According to transition-state theory on rev-vdW-DF2//r2SCAN+rVV10, Mo(C6H6)2 adsorbed on amorphous Ta2O5 with 4.7 OH/nm² (cell footprint 1.27 nm², gas pressure set to 10 Pa) (remark: not checked against measurements; a structure isn't fully relaxed; one patch of a glass that a learned potential made; the slab has a lower form) has a log10 of the equilibrium site occupancy (fraction of sites) by the intact molecule at 250 °C, neglecting reactions of -4.5.

According to optB86b-vdW, 1L PtSe2 on 1L HfSe2 with parallel alignment and AbC-AbC stacking order (stacking listed bottom to top, anions in uppercase, layers strained to a common in-plane lattice constant) (remark: not checked against measurements) has an electrostatic potential jump from the vacuum below to the vacuum above of -71.9 mV, an in-plane rigid-layer mode frequency of 17.5 1/cm and an interlayer breathing frequency ωLB in the rigid-layer model of 26.7 1/cm.

At the PBEsol + Boltzmann transport with a constant relaxation time level, HfNi4P2 [No. 136] (crystal structure from r2SCAN) (remark: the same calculation in r2SCAN missed its lab check on Hall coefficients for a constant mean free path) shows a low-field Hall coefficient R0 for H ∥ a at T = 295 K of 1.15 ×10⁻¹⁰ m³/C, a normal Hall coefficient at 295 K in a weak magnetic field parallel to c (negative for n-type conduction) of 2.59 ×10⁻¹⁰ m³/C and a directional mean of the ordinary Hall coefficient for ωcτ ≪ 1 at 295 K (RH < 0 for electrons) of 1.63 ×10⁻¹⁰ m³/C.

At the optB88-vdW//rev-vdW-DF2 level, the surface reaction H2(ads) + Cl(ads) → HCl(ads) + H(ads) on Rh(111) bearing 4.0 preadsorbed Cl per nm² (slab area 1.01 × 10⁻¹⁴ cm² per cell) (remark: not checked against measurements; an adsorbed state may be short-lived) shows a reaction energy E_rxn, non-interacting separate adsorbates of 0.66 eV.

According to DFT-r2SCAN, an O atom (bonded to 1 In, 1 Ga and 2 Zn; 3.81 Å from the defect) at interstitial H (charge -1; as a hydroxyl; nearest metals Zn at 2.5 Å, Ga at 2.5 Å, In at 2.6 Å, Zn at 2.6 Å and Zn at 2.9 Å) in amorphous In-Ga-Zn oxide (In:Ga:Zn = 1:3:6) (remark: such values missed their lab check; a learned potential made the glass; metals trap two of the electrons, and in HSE06 such forms are almost never as stable as charge +1; includes a lasting rearrangement of the glass) has a ¹⁷O quadrupolar coupling constant C_Q of 3.21 MHz and an asymmetry parameter η of the electric field gradient tensor of 0.74.

According to PBEsol on HSE06 geometries, a complex of silicon at the aluminum position and a vacant aluminum site in α-aluminium oxide [No. 167] (charge -1, spin 1/2, about C1 symmetry, nucleus: Al with 6 O at 1.84 to 1.99 Å, 1.99 Å from the atom with the most spin) (remark: the isotropic part lacks core polarization) has an a_iso(²⁷Al) of -12.5 MHz and a ²⁷Al anisotropic hyperfine constant b (A∥ = a + 2b) of 0.47 MHz.

According to DFT-HSE06, a regular Si-Si bond with added H near the interface of nitrided SiO2 on Si(001) (1.2 Å from interface 1 on the Si side) (remark: one site in one model; shallow levels aren't counted) has a most stable defect charge state with the Fermi energy at the top of the silicon valence band of 1 e and a stable charge state at the Si CBM of -1 e.

At the B2GP-PLYP-D3(BJ)//ωB97X-D3(BJ) level, the gas-phase electron-impact dissociative ionization BF2(NH3) + e⁻ → NH3⁺ + BF2 + 2e⁻ (remark: not checked against measurements) shows a thermochemical threshold at 0 K of 10.78 eV.

According to ωB97M-V//ωB97X-D3(BJ), the gas-phase dissociative ionization e⁻ + (SiMeCl2)2 → CH3SiCl2SiCl2CH2⁺ (rearranged) + H + 2 e⁻ (parent molecule: 1,1,2,2-tetrachloro-1,2-dimethyldisilane) (remark: not checked against measurements) has a thermochemical threshold at 0 K of 9.99 eV.

According to ωB97M-V/SMD//B3LYP-D4, H2SO4-promoted Si–N hydrolysis of the silicon nitride model cluster Si(NH2)3-NHSiH3 in water (3 more waters included explicitly, 1 mol dm⁻³ etchant with its components already associated, proceeds associatively) (remark: this method missed its lab check; probably overstates the barrier, as another protonated group would leave first; another path, with a much lower barrier, may be taken instead; ωB97M-V's Si-N barriers are far below those from measured etch rates) has a contribution of the gas-phase electronic energy to Δ‡G at T = 25 °C of 20.8 kJ/mol, a ΔΔG‡_solv (continuum model, 25 °C) of 10.9 kJ/mol, a zero-point component ΔE_ZPE of the Gibbs activation energy at 25 °C of 2.1 kJ/mol, a thermal enthalpy part of the Gibbs energy barrier at 25 °C of -2.2 kJ/mol and an entropy term (-TΔS) of the free energy barrier at 25 °C of 4.6 kJ/mol.

At the LDA on rescaled PBEsol geometries level, the step running along the [3-31] direction on the (110) facet of WSi2 (tungsten silicide) (C11b structure, unreconstructed, one layer high, from the vicinal (4 3 -3) surface with terraces 7.9 Å wide) (remark: the same calculation in r2SCAN+rVV10 missed its lab check) shows an energy to form one repeat length of step edge of 1098 meV and a step energy per unit length of 140.4 meV/Å.

At the RPBE level, the Ta(110)/NiAl(110) interface (bcc Ta, CsCl-type NiAl) (listed from the bottom up, matched at 6:4 surface cells, each crystal's close-packed rows turned from the last one's by 16°) (remark: the same calculation in r2SCAN missed its lab check; an idealized interface) shows a work of adhesion between lower Ta and upper NiAl of 3.24 J m-2.